formula  symmetry  theory  calculated minimum direct energy gap [eV]  calculated energy gap including spin-orbit interaction [eV]
Ca3PbTi4O12  Pm  HSE06  2.99  2.92